DFT results

Crystal, System, Functional, Remark, Result
α-cristobalite SiO2(101) terminated by 4.9 non-geminal single silanol groups per nm², "reaction O-TaCl4* + NH3 → O-TaCl3(NH2)* + HCl (co-reactant's ligand exchange; following O-H* + TaCl5 → O-TaCl4* + HCl; the grafted Ta is bonded to one O and one OH of the surface), in-plane supercell area 1.63 nm²", transition-state theory on HSE06-D3(BJ)//r2SCAN+rVV10, r2SCAN+rVV10 missed its lab check on barriers; the products lie above the transition state, "log10 of the surface reaction rate constant in s⁻¹, starting from the adsorbed state, at 100 °C -6.6; log10 of the surface reaction rate constant in s⁻¹, starting from the adsorbed state, at 200 °C -2.6; log10 of the surface reaction rate constant in s⁻¹, starting from the adsorbed state, at 300 °C -0.1; log10 of the surface reaction rate constant in s⁻¹, starting from the adsorbed state, at 400 °C 1.8"
Si(111) with a monolayer of H (one on each outermost Si atom), "etch step (*Si)GeBr3 + HF(g) + H2O(g) → *SiH + GeBr3F(g) + H2O(g) (HF breaking the last Ge-Si back bond, with H2O as the proton's relay), A_cell = 1.15 nm²", transition-state theory on RPBE//r2SCAN+rVV10, r2SCAN+rVV10 missed its lab check on barriers, "log10 k (k in s⁻¹, reaction from the adsorbed state, 25 °C) -36.1; log10 k (k in s⁻¹, reaction from the adsorbed state, 250 °C) -16.0"
clean Si(001)-2×1 with +1.5% in-plane biaxial strain, "reaction Ge (adatom) + Si (top layer) → Ge (top layer) + Si (adatom) (an adatom's exchange into the top layer), in-plane supercell area 2.44 nm²", transition-state theory on r2SCAN+rVV10, not checked against measurements; a bare dimer is flat rather than buckled in some state; a spin crossing wasn't calculated; its electronic state is in doubt; on this stretched face a flat dimer may be lower, "lg(k/s⁻¹), intermediate → TS, at 400 °C 2.9; lg(k/s⁻¹), intermediate → TS, at 600 °C 5.2; lg(k/s⁻¹), intermediate → TS, at 800 °C 6.7; lg(k/s⁻¹), intermediate → TS, at 1000 °C 7.7"
β-Si3N4(0001) with 6.0 OH and 6.0 NH per nm², "etch step (*N)SiF3 + HF(g) + H2O(g) → *NH + H2O(g) + SiF4(g) (HF breaking the last Si-N back bond, with H2O as the proton's relay; once the site has reacted with 2 HF), 1.50 nm² cell", transition-state theory on HSE06-D3(BJ)//r2SCAN+rVV10 with a CCSD(T) cluster correction, "r2SCAN+rVV10 missed its lab check on barriers; the surface is metastable, as it has a lower form", "log10 k (k in s⁻¹, reaction from the adsorbed state, 25 °C) -12.4; log10 k (k in s⁻¹, reaction from the adsorbed state, 250 °C) -2.2; log10 k (k in s⁻¹, reaction from the adsorbed state, 600 °C) 3.3"